Computed values

Task: estimate the TASK result for a V_O–NH complex near the a-Al2O3/β-Ga2O3(-201) interface (d_int = 1.1 Å (in a-Al2O3, from interface #1)) (remark: one site in one model; one charge is only metastable; the glass itself may hold the carrier; the passivant doesn't stay bonded at the defect; the same calculation in HSE06 missed its lab check).
Answer: transition level above valence band of β-Ga2O3 (+1/0) 0.54 eV

Q: What does r²SCAN give for H_i near a-SiO2 on β-Ga2O3(010) (0.6 Å inside a-SiO2 from interface 2, coordinated by 1 O (q = +1) or 1 Ga (q = -1)) (remark: one site in one model; one charge is only metastable; the same calculation in HSE06 missed its lab check)?
A: The transition level above valence band of β-Ga2O3 (+1/0) is 4.98 eV and the transition level above valence band of β-Ga2O3 (+1/-1) is 3.05 eV.